First-principles data

At the r2SCAN+rVV10 level, polar Pca2₁ ZrO2 with cation-site fractions of 3.12% In and 3.12% Ta (stress-free, one quasi-random Zr30InTaO64 cell) shows an In effective coordination number of 6.6, a mean bond distance of In to its bonded neighbours of 2.201 Å, a Zr effective coordination number of 6.7, a mean bond distance of Zr to its bonded neighbours of 2.146 Å, a Ta effective coordination number of 6.6 and a mean bond distance of Ta to its bonded neighbours of 2.045 Å.
At the HSE06-D3(BJ)//r2SCAN+rVV10 with a ωB97M-V cluster correction level, the reaction H* + H* → H2(g) (recombinative desorption) at the two atoms of the upper terrace's last dimer (Ge-H and Ge-H) on H-covered Si(001)-2×1 with rebonded SB steps (4.73 nm² cell) (remark: r2SCAN+rVV10 missed its lab check on barriers) shows an Ea of 2.44 eV and an Eb,rev referenced to the adsorbed products of 0.91 eV.